HSE06 predicts that Au5 In1 (No. 189) has an atomic volume of 18 Å^3/atom.

r2SCAN gives cubic lead(II) titanate a mass density of 8.259 g/cm3, a mean NN distance of 2.131 angstrom, a unit-cell parameter a of 3.935 angstrom and a mean bond length between the Ti site and its 6 nearest neighbours of 1.968 angstrom. Experiment gives it a = 3.964 Å (cubic perovskite, cubic phase). Experiment gives PbTiO3 (P4mm) a density of 7.94 g/cm³.

LDA predicts that CdMg3S3Se (R3m) has an atomic volume of 23 Å^3/atom.

LDA predicts that Co2 Si2 Ti1 (No. 139) has a DOS near E$_{F}$ (about ±0.2 eV) of 0.532 states/eV per atom.

PBEsol gives C2 Ge1 S1 Zr4 (No. 187) a DOS near E$_{F}$ (about ±0.2 eV) of 0.338 states/eV per atom, a polycrystalline shear modulus in the Voigt-Reuss-Hill approximation of 107.7 GPa, a VRH-averaged elastic modulus E of 265.5 GPa, an elastic stiffness coefficient c$_{11}$ of 288.1 GPa, an elastic stiffness coefficient c$_{12}$ of 94.98 GPa and an elastic stiffness coefficient c$_{13}$ of 107.0 GPa.

r2SCAN gives Hf1 Pt3 Sc2 (No. 71) a unit-cell parameter a of 3.423 angstrom, a cell length b of 4.333 angstrom, a unit cell dimension c of 15.05 angstrom, a mass density of 12.70 g/cm3 and a mean NN distance of 2.735 angstrom.

LDA+SOC gives Nb1 Ta4 V2 (No. 65) a DOS near E$_{F}$ (about ±0.4 eV) of 1.058 states/eV per atom.

r2SCAN+D3(BJ) gives CdI2-type silicon(IV) sulfide (-1.5% biaxial strain in the (0001) plane) a computed E$_{g}$ of 1.7 eV.